| Crystal | Symmetry | Case | Method | Remark | Result |
|---|---|---|---|---|---|
| CrFe3 | P4/mmm | - | DFT-PBEsol | - | electronic DOS in a window of about ±0.2 eV centered on the Fermi energy 1.010 states/eV per atom; average Fermi velocity 2.251 10⁵ m/s; spin polarization around the Fermi energy 33.76 %; maximum local spin moment 2.478 μB; structural energy difference relative to the R-3m form -3.18 meV/atom |
| Rb2MgMnF6 | P4/mmm | +1.5% biaxial strain in the (001) plane | DFT-PBEsol | not the ground state | volume per atom 14.5 Å3/atom |
| orthorhombic Sc3HfCo4 | #47 | -0.75% biaxial strain in the (001) plane | DFT-PBEsol | - | electronic DOS in a window of about ±0.2 eV centered on the Fermi energy 0.535 states/eV per atom; spin polarization around the Fermi energy 30.06 %; maximum local spin moment 0.469 μB; strain energy 1.452 meV/atom; average in-plane normal stress (+ tensile, − compressive) -1.780 GPa |
| trigonal KCdCrBr6 | #149 | - | DFT (LDA) | - | net spin moment 0.33 μB per atom |